Simulation summary

formula & space group & system & method & result & observed \\
\hline
Hf3ZrC2N2 & Pm & +0.5% uniaxial strain along [001] & DFT (PBEsol) & DOS near EF (about ±0.2 eV) 0.249 states/eV per atom; elastic strain energy 0.419 meV per atom; tension-positive uniaxial stress 2.276 GPa & - \\
HfMoSi & P3m1 & - & DFT (PBE) & DOS near EF (about ±0.2 eV) 0.521 states/eV per atom; Fermi velocity averaged over the Fermi surface 4.109 10⁵ m/s & - \\
α-Fe & - & - & DFT (PBEsol) & DOS near EF (about ±0.2 eV) 0.914 states/eV per atom; Fermi velocity averaged over the Fermi surface 4.168 10⁵ m/s; spin polarisation near the Fermi level 47.23 %; Voigt–Reuss–Hill shear modulus 100.3 GPa; Hill Young's modulus EH 261.9 GPa; single-crystal elastic constant C11 326.0 GPa & shear modulus 80 GPa (α, 298 K), Young's modulus 211 GPa (ferrite (bcc), 293 K, dynamic technique), C11 233 GPa (bcc, single crystal, 298 K) \\
ZrTiVSi3 & Amm2 & +0.75% shear strain between [001] and [010] & AM05 & DOS near EF (about ±0.2 eV) 0.478 states/eV per atom; elastic strain energy 0.314 meV per atom; τ 0.892 GPa & - \\